Simulation summary

A platinum atom occupying a gallium lattice site in monoclinic GaInO₄Zn in #10 (Ga and Zn ordered in rows, charge 0, spin 1/2, about Cs symmetry, nucleus: O with 2 Ga at 1.88 to 2.15 Å and 2 Zn at 1.99 Å, 3.61 Å from the atom with the most spin) was studied in r2SCAN on HSE06 geometries (remark: the sign means little, as η is near 1), where its quadrupole coupling eQVzz/h of ¹⁷O equals -2.39 MHz. oxygen vacancy (V_O) in the vicinity of the Al₂O₃/GaN(0001) interface (Ga-face (0001) GaN against a-Al₂O₃, interface 1, 0.8 Å into the amorphous side, local environment 2 Al + 1 Ga) was studied in r²SCAN (remark: one site in one model; a lower structure may be missing; the same calculation in HSE06 missed its lab check), where its transition level above valence band of GaN (+2/0) equals 1.46 eV. The reaction Al* + 3 F* + 3 Si(CH3)3(OCH3)(g) → Al vacancy + Al(OCH3)3(g) + 3 SiF(CH3)3(g) at a top Al atom (originally bonded to 3 F and 3 O) on fluorinated α-Al2O3(0001), with 10.2 F per nm² (in a rebuilt form of the surface, 1.37 nm² cell) was studied in r2SCAN+rVV10 (remark: this method missed its lab check on which materials etch; the starting site has a lower form; the surface has many rebuilt forms, and lower ones may exist), where its overall reaction energy per atom removed equals 4.65 eV. Within r2SCAN+rVV10, a free-standing (111) film of 5 cation layers cut from monoclinic (P21/c) ZrO2 (with 4 × (O added as a peroxide) on each face per 49 Å² cell) (remark: not checked against measurements) is found to have a mean bond length of peroxide O bound to 2 cations (at the surface) of 2.20 Å, a mean Bader charge of peroxide O bound to 2 cations (at the surface) of -0.66 e, a mean bond length of peroxide O bound to 3 cations (at the surface) of 2.22 Å and a mean Bader charge of peroxide O bound to 3 cations (at the surface) of -0.79 e. Within r2SCAN + transition-state theory, H_i defect in amorphous In-Ga-Zn oxide, cation ratio In:Ga:Zn = 4:1:1 (site-averaged value) (remark: a learned potential made the glass; not checked against measurements; in r2SCAN it would probably ionise first at some sites) is found to have a log10 of the lowest-barrier hop's rate per second (charge -1, H moves among the metals, at 100 °C) of 1.8, a log10 of the lowest-barrier hop's rate per second (charge -1, H moves among the metals, at 250 °C) of 5.1 and a log10 of the lowest-barrier hop's rate per second (charge -1, H moves among the metals, at 400 °C) of 6.9. Within r2SCAN + Landauer transport, the Σ5 (001) twist grain boundary in CsCl-type NiAl (remark: this method missed its lab check on pure metals' clean boundaries) is found to have a specific resistance of 1.15 fΩ m², a mean electron reflection probability of 53.1 % and a Landauer conductance per area of 0.4619 ×10¹⁵ S/m². the reaction CH3CHCHC* → CH2CHCHC* + H* on Ru(0001) was studied in rev-vdW-DF2, where its C-H distance in the transition state (breaking bond) equals 1.38 Å, its magnitude of the transition state's imaginary frequency (rigid slab) equals 577 cm-1, its net Bader charge on the adsorbate in the transition state equals -0.62 e and its zero-point correction to the forward barrier equals -0.12 eV. the Si + Hg system (two neutral atoms in free space) (lowest electronic state found, positive when Hg carries the partial positive charge) was studied in scalar-relativistic r2SCAN, where its dipole moment (2 Å apart) equals 1.70 D, its dipole moment (2.2 Å apart) equals 1.86 D and its dipole moment (2.4 Å apart) equals 1.92 D.